First-principles data

AuIrTa<sub>6</sub>(211) surface (No. 200) / r²SCAN / γ<sub>surf</sub>: 2.80 J/m2
BeMgSe<sub>2</sub> (No. 31) / r²SCAN+rVV10 / calculated band gap: 2.09 eV
Cu<sub>2</sub>Ni<sub>5</sub>O<sub>8</sub> (No. 87) / a test of r²SCAN+U's magnetic order (no splitting calculated) (remark: not an altermagnet) / HSE06 mean altermagnetic band splitting: 0.000 eV
GeNb<sub>7</sub> (No. 123), NM calculation / r²SCAN / calculated band gap: 0.00 eV
AgO<sub>5</sub>RuTa (No. 7) / r²SCAN / maximum atomic magnetic moment μ<sub>max</sub>: 1.14 μ_B / saturation magnetization: 0.00 T / unsigned degree of spin polarisation at E<sub>F</sub>: 0.00 %
Al3VO7 (R3) / r²SCAN / mass per unit volume: 3.86 g/cm^3 / energy relative to competing phases: 109 meV atom⁻¹ / cohesive energy: 6.17 eV atom⁻¹
CrRhSn2 (P-4n2) / r²SCAN / mass per unit volume: 7.75 g/cm^3 / energy relative to competing phases: 233 meV atom⁻¹ / cohesive energy: 3.93 eV atom⁻¹ / Fermi-level density of states: 0.35 per eV per atom
BiO<sub>5</sub>Ti<sub>2</sub> (No. 12) / r²SCAN+U+rVV10 / mass per unit volume: 6.04 g/cm^3 / energy relative to competing phases: 51 meV atom⁻¹